Calculated properties

Compound	System	Functional	Remark	Result
baddeleyite-type HfO2	Sr dopant on a Hf site, charge -1, spin 1/2, about C1 symmetry, nucleus: Hf with 7 O at 1.97 to 2.30 Å, 2.09 Å from the atom with the most spin	PBEsol on HSE06 geometries	this charge is never the stable one	site spin magnetisation (Voronoi-cell integration) -0.008 electrons
α-cristobalite SiO2(101) with 4.9 single silanols per nm²	reaction O-SiH2(NEt2)* + H2O → O-SiH(NEt2)(OH)* + H2 (co-reactant's ligand exchange; following O-H* + SiH2(NEt2)2 → O-SiH2(NEt2)* + HNEt2; the grafted Si is bonded to one O of the surface), 1.63 nm² cell	r²SCAN+rVV10	-	saddle-point distance R(Si···O) of the bond formed in the reaction 1.78 Å; saddle-point distance R(H···O) of the bond formed in the reaction 1.24 Å; H–H separation in the transition state (bond formed in the reaction) 0.97 Å; interatomic O-H distance at the TS for the shorter of two bonds that break 1.16 Å; interatomic O-H distance at the TS for the longer of two bonds that break 1.22 Å; TS bond length of the scissile Si-H bond 1.67 Å